At the r2SCAN+rVV10 level, the band of the antisymmetric Ge-H stretch of GeH3 bonded to Ge (2 modes per cell) at the reacting site after the step Ge2H6(g) → Ge2H5* + H* (at two bonded surface atoms (bare Si and bare Si)) on otherwise hydrogen-terminated Si(110) surface (A_cell = 1.3 nm²) (remark: the product may have lower forms) shows an intensity-weighted average harmonic wavenumber of 2151 1/cm, an anharmonic wavenumber estimated from a Morse potential of 2073 1/cm and a harmonic frequency with H replaced by D of 1533 1/cm.
According to rev-vdW-DF2, the band of the rock of CH3 bonded to Si (the 3rd highest in wavenumber of 3 such; one mode per cell) at the reacting site before the step O-SiMe3* + ZnEt2 → O-ZnEt* + SiMe3Et (earlier: SiMe3(NMe2) binds at O-H and loses NMe2 as HNMe2) on SiO2(101) (α-cristobalite, 4.9 single silanols/nm²) (A_cell = 1.6 nm²) (remark: such values missed their lab check in r2SCAN+rVV10; less sure, as it couples to atoms that were held) has a band position (harmonic approximation) of 659 1/cm.
According to rev-vdW-DF2, the band of the Ga-O stretch of OH bonded to Ga (mixed with the bend of OH bonded to two Zn; the lower in wavenumber of 2 such; one mode per cell) at the reacting site before the step O-HfCl3* + H2O → O-HfCl2(OH)* + HCl (earlier: HfCl4 binds at O-H and loses Cl as HCl) on amorphous InGaZnO4 with a surface OH density of 6.9 nm⁻² (A_cell = 1.2 nm²) (remark: such values missed their lab check in r2SCAN+rVV10; one small patch, and a learned potential made the glass; other bonds also changed, which the equation doesn't show) has a band position (harmonic approximation) of 602 1/cm.
At the rev-vdW-DF2 level, the band of the O-H stretch of hydrogen-bonded OH bonded to two Hf (the 3rd highest in wavenumber of 3 such; one mode per cell) at the reacting site before the step O-H* + (O)2HfCl2* → (O)3HfCl* + HCl (earlier: HfCl4 binds at O-H and loses Cl as HCl, then the grafted group loses Cl as HCl to another O-H; one surface proton had also moved) on hydroxylated m-HfO2(001) with 7.6 bridging OH/nm² (A_cell = 1.1 nm²) (remark: such values missed their lab check in r2SCAN+rVV10) shows a band position (harmonic approximation) of 2865 1/cm.
According to r2SCAN+rVV10, the band of the symmetric N-H stretch of hydrogen-bonded NH2 bonded to Si (one mode per cell) at the reacting site after the step N-H* + RuCp2 → N-Ru(C5H5)* + CpH on β-Si3N4(0001) with NH2 and NH coverages of 6.0 and 6.0 nm⁻² (A_cell = 1.5 nm²) (remark: such values missed their lab check in r2SCAN+rVV10; the product may have lower forms) has a band position (harmonic approximation) of 3450 1/cm and a harmonic frequency with H replaced by D of 2496 1/cm.
At the r2SCAN+rVV10 level, a gain peak (mostly the antisymmetric C-H stretch of CH3 bonded to N; the highest in wavenumber of 3 such) in the infrared difference spectrum (after less before, reacting groups only, field normal to the surface, 20 cm-1 line width) of the step Hf(NMe2)4 → Hf(NMe2)3* + NMe2* on bare GaN(10-10) (A_cell = 1.0 nm²) (remark: the product may have lower forms) shows a band position (harmonic approximation) of 3063 1/cm.
According to PBEsol at r2SCAN's lattice, a nearest-neighbor V_In–H_i pair in CuAu-type GaInAs2 (In and Ga in alternate (001) planes (the real alloy is mostly random), charge -2, Cs symmetry, local vibrational mode: the 3rd highest of 3, a bend or wag of H across its bond to As) has a harmonic frequency calculated in the 64-atom host supercell with one k-point of 471 1/cm.